clean rutile TiO$_{2}$(110), ordered monolayer of the sulfonic acid C12H26O3S (R-SO3H → RSO3* + H*, R = dodecyl, H* on a surface anion), areal density 2.61 nm⁻², 1-molecule supercell by rev-vdW-DF2 (remark: this kind of calculation missed its lab check; sensitive to the slab's thickness; such tilts were far too large) -> chain tilt θ$_{t}$ away from the perpendicular to the surface 62 degrees